1. CdHgZn₂S₃Se (No. 8): DFT-HSE06 Debye characteristic temperature from elastic data 242.0 K
2. Co₃PtAl₄ (No. 146): PET-OMat-S (machine-learned potential) bulk modulus B 162 GPa
3. Ni3MoAl2B4 (Cm): DFT-r2SCAN E_form -0.23 eV/atom
4. (010)-oriented NbCo₆Al₅ surface (No. 65), t_film = 18.3 Å: DFT-PBEsol DOS near EF (about ±0.2 eV) 0.678 states/eV per atom, largest on-site spin moment 0.000 μB